{"compound": "BaPd₃Ga₄", "space_group": "P4/mmm, No. 123", "system": "neutral Baᵢ, 32-atom cell, from the pure elements", "method": "DFT (PBEsol)", "E_form [eV]": 2.90}
{"compound": "CoPdNi₁₀", "space_group": "Imm2, No. 44", "system": "neutral Co_Ni (site 4 of 7), 36-atom cell, from the pure elements", "method": "r2SCAN+rVV10", "remark": "doubtful: it includes the strain energy of another functional's geometry", "E_form [eV]": -0.17}
{"compound": "MgLaRh₄", "space_group": "F4̄3m, No. 216", "system": "neutral v_Mg, 24-atom cell, from the pure elements", "method": "DFT (PBEsol)", "E_form [eV]": 2.02}
{"compound": "NbWV2S8", "space_group": "Pmm2", "system": "neutral Nb interstitial, 24-atom cell, from the pure elements", "method": "r2SCAN+D3(BJ)", "remark": "doubtful: it includes the strain energy of another functional's geometry", "E_form [eV]": -1.84}